First-principles data

Crystal; Symmetry; Functional; Result
Mg3ZnO4; P4/mmm; r2SCAN; volume 9 A^3/atom
as-grown Si:B (B concentration 10^20.47 cm⁻³, growth at 1200 °C); -; HSE (25% exact exchange in Si, 33% in Ge) defect energies with mass action; "log10 p (cm^-3) 20.47; log₁₀ of the charge carried by compensating defects in e per cm³ 12.99; log10 concentration at the solubility limit (at./cm³) 19.68; supersaturation (μ − μ_sat) 0.465 eV"
GdLi₃Si₂; P3̄m1; r2SCAN; net magnetic moment μ 0.0 Bohr magnetons per atom
CaGeN2; I-42d; r2SCAN; volume 13 A^3/atom
Ti₃NaP₄; R3̄m; r2SCAN; volume 17 A^3/atom
GeF2I(CN); -; VASP (PBE-MBD); E_lat 62.5 kJ mol⁻¹
Pt₂YbSi₂(100); I4/mmm; r2SCAN; WF 4.3 eV
as-grown Ge:Ga (Ga concentration 10^18.5 cm⁻³, growth at 700 °C); -; VASP (PBEsol with hybrid band edges); "log10 p (cm^-3) 18.50; log10 concentration at the solubility limit (at./cm³) 20.49; supersaturation (μ − μ_sat) -0.877 eV"